DFT results

DFT-r2SCAN run on interstitial N at the coincidence interface of C54 TiSi2(001) with Ta-terminated WC-type TaN(0001), 1.38 nm² per solute atom, 7:19 coincidence of surface unit cells, 4.2° in-plane rotation, strain in TaN of -1.2% and -1.8%, a-axis shortest and c-axis longest (remark: this method missed its lab check; an idealized interface, with no sites tried inside the TaN; the host has moments that may be an artifact; the conductor would break within itself first) finished: ΔW_sep per solute atom (Rice-Wang), solute on the TaN fracture surface, negative for embrittlement = -1.06 eV, ΔW_sep/A, solute on the TaN fracture surface = -0.12 J/m^2
DFT-r2SCAN run on Mn at the Σ9 (114)[1-10] symmetric tilt grain boundary in fcc Cu, one solute atom per 1.08 nm² (remark: only its sign was checked against measurements) finished: Rice-Wang change in work of separation per solute atom, solute at its most stable site on either fracture surface (negative if embrittling) = 0.06 eV, change in the Griffith work of interfacial separation due to the solute (most stable site on either fracture surface) = 0.01 J/m^2
DFT-r2SCAN run on In at the coincidence-site-lattice (CSL) interface of Cu(111) and trigonal Ta2N(0001) with Ta termination, interfacial solute density of one atom per 0.72 nm², 13:9 surface cells in coincidence at 13.9°, Ta2N side strained by -1.2% and -1.2% (remark: this method missed its lab check; an idealized interface, with no sites tried inside the Ta2N; the conductor would break within itself first) finished: ΔW_sep per solute atom (Rice-Wang), solute on the Ta2N fracture surface, negative for embrittlement = -0.81 eV, ΔW_sep/A, solute on the Ta2N fracture surface = -0.18 J/m^2
DFT-PBEsol run on Hf at the coincidence interface of Cu(111) with N-terminated TiN(111), one solute atom per 0.66 nm², matched at 4:3 surface cells, rotated by 30°, TiN strained by -2.4% and -2.4% (remark: the same calculation in r2SCAN missed its lab check; an idealized interface, with no sites tried inside the TiN; the two sides sheared, so it depends on the coverage) finished: Rice-Wang strengthening energy per solute atom (positive = strengthening, negative = embrittling), solute remaining on the Cu surface = 2.64 eV
DFT-r2SCAN run on nickel at the coincidence-lattice interface of ruthenium (0001) with the titanium-terminated (111) face of TiN, interfacial solute density of one atom per 1.01 nm², 16:13 surface cells in coincidence at 13.9°, TiN side strained by 0.3% and 0.3% (remark: this method missed its lab check; an idealized interface, with no sites tried inside the TiN; the conductor would break within itself first) finished: Rice-Wang strengthening energy per solute atom (positive = strengthening, negative = embrittling), solute remaining on the Ru surface = 0.18 eV, change in work of separation per area for cleavage that leaves the solute on ruthenium = 0.03 J/m^2
RPBE run on Sn-doped Rh Σ5 (310)[001] symmetric tilt grain boundary (fcc), A = 0.91 nm² per solute (remark: only its sign in r2SCAN was checked against measurements) finished: Rice-Wang change in work of separation per solute atom, solute left in its as-cleaved position (negative if embrittling) = -0.74 eV
RPBE run on (21-31) twin in hcp Ru doped with N at the boundary, A = 0.93 nm² per solute (remark: only its sign in r2SCAN was checked against measurements) finished: Rice-Wang change in work of separation per solute atom, solute at its most stable site on either fracture surface (negative if embrittling) = -1.30 eV
RPBE run on Ru(0001)/bcc Ta(110) CSL heterointerface containing Co, 1 solute per 0.76 nm², 6:5 surface unit cell match, twist angle 19.5°, Ta strain 0.2% and -1.8% (remark: the same calculation in r2SCAN missed its lab check; an idealized interface, with no sites tried inside the Ta; the conductor would break within itself first) finished: Rice-Wang strengthening energy per solute atom (positive = strengthening, negative = embrittling), solute remaining on the Ru surface = -0.05 eV
DFT-PBEsol run on chlorine on Co sites in the B20 CoSi(001) / Ti-terminated TiN(111) coincidence interface, interfacial solute density of one atom per 1.15 nm², 6:15 surface cells in coincidence at 0°, TiN side strained by 1.5% and -2.4% (remark: the same calculation in r2SCAN missed its lab check; an idealized interface, with no sites tried inside the TiN; the interface was relaxed in a higher electronic state; the conductor would break within itself first) finished: ΔW_sep per solute atom (Rice-Wang), solute on the TiN fracture surface, negative for embrittlement = -5.27 eV
DFT-r2SCAN run on Al substituting for Co at the Σ9 (221)[1-10] symmetric tilt grain boundary in fluorite CoSi2, A = 1.27 nm² per solute (remark: not checked against measurements; the fracture surfaces are metastable) finished: Rice-Wang change in work of separation per solute atom, solute at its most stable site on either fracture surface (negative if embrittling) = -1.06 eV, change in the Griffith work of interfacial separation due to the solute (most stable site on either fracture surface) = -0.13 J/m^2, free-surface segregation energy ΔE_seg^FS in CoSi2, relative to the solute on a substitutional bulk site, for the most stable site on either fracture surface (negative = segregation favored) = -1.88 eV
DFT-PBEsol run on interstitial C at the Σ5 (210)[001] symmetric tilt grain boundary in fluorite NiSi2, A = 1.30 nm² per solute (remark: not checked against measurements; the cut leaves faces that lie above the crystal's plain ones) finished: Rice-Wang change in work of separation per solute atom, solute at its most stable site on either fracture surface (negative if embrittling) = 0.24 eV
RPBE run on substitutional W on the Rh site at the Σ3 (111)[1-10] symmetric tilt grain boundary of CsCl-type RhAl, A = 0.61 nm² per solute (remark: not checked against measurements; the fracture surfaces are metastable) finished: Rice-Wang change in work of separation per solute atom, solute at its most stable site on either fracture surface (negative if embrittling) = 0.21 eV